DFT results

Q: What does DFT-PBEsol give for the V_Y⁰ defect in C14 Mg₂Y (Y-rich limit, 36-atom supercell)?
A: The formation energy is 1.8 eV.

Task: estimate the DFT-PBE result for a neutral Ta-on-Pb antisite in TaPbS2 (space group P63/mmc) (32-atom cell, from the pure elements) (remark: doubtful: it includes the strain energy of another functional's geometry).
Answer: formation energy 2.5 eV

Q: What does DFT-PBEsol give for the V_Al⁰ defect (next to 12 Al) in Al₃Cu (space group P3̄m1, No. 164) (Cu-rich limit, 36-atom supercell)?
A: The formation energy is 0.8 eV.

Task: estimate the DFT-PBEsol result for the V_Sn⁰ defect (site 1 of 2) in HfO₈Sn₃ (space group C222, No. 21) (36-atom cell, chemical potentials of the pure elements).
Answer: formation energy 12.5 eV

Task: estimate the DFT (r2SCAN) result for the V_Al⁰ defect in AlInMg₂ (space group P2/m, No. 10) (32-atom cell, chemical potentials of the pure elements).
Answer: formation energy 0.4 eV

Task: estimate the PET-OMat-S (machine-learned potential) result for the V_Ni⁰ defect in B31 NiSi (Ni-rich limit, 32-atom supercell).
Answer: formation energy 1.9 eV

Task: estimate the DFT-PBE result for the V_O⁰ defect (next to 1 Ga and 3 Sc) in Ga₂InO₆Sc (space group P3̄m1, No. 164) (30-atom cell, chemical potentials of the pure elements) (remark: doubtful: it includes the strain energy of another functional's geometry).
Answer: formation energy 5.0 eV

Q: What does PET-OMAD-S (machine-learned potential) give for the Arᵢ⁰ defect in wurtzite HgS (S-rich limit, 36-atom supercell)?
A: The formation energy is 2.2 eV.

Task: estimate the DFT (LDA) result for a neutral Pb-on-Bi antisite (site 2 of 2) in PbBi2ZrO6 (space group R3) (30-atom cell, from the pure elements).
Answer: formation energy 0.8 eV

Q: What does DFT (r2SCAN) give for the V_Sn⁰ defect (site 2 of 4) in GeSn (space group P3m1, No. 156) (Sn-rich limit, 32-atom supercell) (remark: doubtful: it includes the strain energy of another functional's geometry)?
A: The formation energy is 3.0 eV.

Q: What does r2SCAN+rVV10 give for the V_Se⁰ defect in MoSSe (space group P6̄m2, No. 187) (24-atom cell, chemical potentials of the pure elements)?
A: The formation energy is 2.9 eV.

Task: estimate the DFT-PBE result for the In_P⁰ defect (next to 1 Ga and 3 In) in GaIn₄P₂Sb₃ (space group Cm, No. 8) (30-atom cell, chemical potentials of the pure elements) (remark: doubtful).
Answer: formation energy 1.7 eV

Task: estimate the PET-OMat-S (machine-learned potential) result for the V_Si⁰ defect (next to 2 Hf, 4 Si and 2 Ti) in HfSi₈Ti₃ (space group Amm2, No. 38) (36-atom cell, chemical potentials of the pure elements).
Answer: formation energy 1.4 eV

Task: estimate the DFT-PBEsol result for the V_Sn⁰ defect (site 2 of 2) in HgP₆Sn₃Zn₂ (space group P4̄m2, No. 115) (24-atom cell, chemical potentials of the pure elements) (remark: doubtful: it includes the strain energy of another functional's geometry).
Answer: formation energy 4.4 eV

Task: estimate the DFT (LDA) result for the Br_I⁰ defect in BrIRb₂ (space group P4/mmm, No. 123) (32-atom cell, chemical potentials of the pure elements) (remark: doubtful: it includes the strain energy of another functional's geometry).
Answer: formation energy -0.4 eV

Q: What does r2SCAN+D3(BJ) give for a neutral Sb vacancy in Mg3Sb2 (space group C2/m) (under -2% of biaxial strain in the (10-10) plane, 30-atom cell, Mg-rich) (remark: doubtful: it includes the strain energy of another functional's geometry)?
A: The formation energy is 1.8 eV.